{"compound": "ScRh3Ge2", "space_group": "P6mm", "method": "r²SCAN", "bulk modulus [GPa]": 161}